Calculated properties

crystal  space group  theory  remark  B/G  longitudinal speed of sound [km/s]  speed of sound (transverse waves) [km/s]  average sound velocity [km/s]  Debye temperature T$_D$ [K]  amorphous limit of the lattice thermal conductivity [W m⁻¹ K⁻¹]
WTiCa$_2$O$_6$  P2$_1$/c, monoclinic  r²SCAN+U  -  2.15  7.21  3.86  4.31  567  1.6
Sn$_2$CoLa$_2$  C2/m, monoclinic  r2SCAN  metallic, and in good metals electrons carry most of the heat  1.57  3.62  2.13  2.36  233  0.48